First-principles data

HSE06 on r2SCAN geometries predicts that Zn-substituted InAs (F-43m, 3.7% Zn occupancy on the In site, 6.6×10²⁰ cm⁻³) (neutral dopant repeated periodically, cell clamped at the dopant-free r2SCAN+rVV10 lattice, SO coupling ignored) (remark: not checked against measurements) has a distance of the Fermi level below the top of the valence band when as many holes are added to the undoped host's rigid bands of 0.212 eV and a density of states at the Fermi energy for a rigid-band model of the pristine host with equal hole density of 4.8e+21 per eV per cm³.
r²SCAN predicts that Si3Ge (P-4m2) with Al on 12.5% of the Ge sites (1.5×10²¹ cm⁻³) (ordered alloy, periodic array of neutral dopants, at the undoped r2SCAN lattice, no spin-orbit coupling) (remark: not checked against measurements) has an energy difference between the valence band edge and the Fermi level (Ev − EF) of 0.394 eV and a conduction band edge energy measured from the Fermi level of 0.900 eV.
LAK on r2SCAN geometries predicts that SiGe (F-43m) with B on 0.926% of the Ge sites (2.2×10²⁰ cm⁻³) (ordered alloy, periodic array of neutral dopants, at the undoped r2SCAN lattice, no spin-orbit coupling) (remark: not checked against measurements) has a valence band maximum relative to the Fermi level in the undoped crystal with the same hole density and a uniform neutralising background of 0.134 eV.
TASK on r2SCAN geometries predicts that Al-substituted SiGe (F-43m, 3.12% Al occupancy on the Si site, 7.3×10²⁰ cm⁻³) (atomically ordered alloy, neutral dopants on a regular lattice, r2SCAN cell of the dopant-free crystal, SOC off) (remark: not checked against measurements) has a distance of the Fermi level below the top of the valence band when as many holes are added to the undoped host's rigid bands of 0.329 eV and a density of states at the Fermi energy for a rigid-band model of the pristine host with equal hole density of 3.6e+21 per eV per cm³.
r²SCAN gives heavily B-doped Si₃Ge (P-4m2) with 0.694% substitution on the Si sublattice (2.5×10²⁰ cm⁻³) (ordered alloy, periodic array of neutral dopants, site beside 4 Si, at the undoped r2SCAN lattice, site symmetry -42m, no spin-orbit coupling) (remark: not checked against measurements; another form is close in energy, and other methods may prefer it) an energy difference between the valence band edge and the Fermi level (Ev − EF) of 0.149 eV and a conduction band edge energy measured from the Fermi level of 0.680 eV.
LAK on r2SCAN geometries gives Al-substituted SiGe (F-43m, 3.7% Al occupancy on the Ge site, 8.7×10²⁰ cm⁻³) (atomically ordered alloy, neutral dopants on a regular lattice, r2SCAN cell of the dopant-free crystal, SOC off) (remark: not checked against measurements) an energy difference between the valence band edge and the Fermi level (Ev − EF) of 0.310 eV and a conduction band edge energy measured from the Fermi level of 1.356 eV.
r²SCAN predicts that heavily Ga-doped Si₃Ge (P-4m2) with 1.04% substitution on the Si sublattice (3.8×10²⁰ cm⁻³) (ordered alloy, periodic array of neutral dopants, site beside 2 Si and 2 Ge, at the undoped r2SCAN lattice, site symmetry mm2, no spin-orbit coupling) (remark: not checked against measurements; another form is close in energy, and other methods may prefer it) has a valence band maximum relative to the Fermi level in the undoped crystal with the same hole density and a uniform neutralising background of 0.187 eV.
r²SCAN gives Ge (Fd-3m) doped with 1.56 at.% substitutional Al (6.8×10²⁰ cm⁻³) (periodic neutral impurities, r2SCAN lattice of the undoped host, spin-orbit coupling neglected, conduction band minimum taken at the L point) (remark: not checked against measurements) an energy difference between the valence band edge and the Fermi level (Ev − EF) of 0.317 eV and a conduction band edge energy measured from the Fermi level of 0.758 eV.